crystal & system & functional & remark & forward kinetic isotope effect, k_H/k_D, at 125 °C & forward kinetic isotope effect, k_H/k_D, at 400 °C \\
\hline
near-interface Si dangling bond with three Si back-bonds at HfO₂/Si(001) & 0.7 Å into the Si from interface 2, the lower (001) face of Si against HfO2, total charge 0, reaction: Si-H → H in one of that atom's back bonds & r2SCAN + harmonic transition-state theory & one path at one site in one model; only H's modes are counted, with one too many at the saddle; no tunnelling; the same calculation in HSE06 missed its lab check & 1.2 & 1.1 \\
regular C-C bond near the SiO₂/4H-SiC interface (polar faces, model 4) & 1.1 Å into the 4H-SiC from interface 1, the Si face, (0001), of 4H-SiC against SiO2, total charge 0, reaction: C-C + H2S → C-SH + H-C & r2SCAN + harmonic transition-state theory & one path at one site in one model; an end point may not be fully relaxed; more than one step, with one saddle converged; only H's modes are counted; no tunnelling; not checked against measurements & 2.2 & 1.8 \\